Task: estimate the r²SCAN result for an O atom (bonded to 2 In, 1 Ga and 1 Zn; 3.92 Å from the defect) at an O vacancy holding one H (charge +1; as H on metal; the missing O was bonded to 1 In and 2 Zn; nearest metals Zn at 1.8 Å, In at 2.2 Å, Zn at 2.3 Å, In at 2.8 Å and Ga at 3.1 Å) in amorphous InGaZnO4 (cooled at 270 K/ps) (remark: such values missed their lab check; a learned potential made the glass; includes a lasting rearrangement of the glass).
Answer: ¹⁷O C_Q 2.43 MHz and asymmetry parameter of the nuclear quadrupole interaction 0.74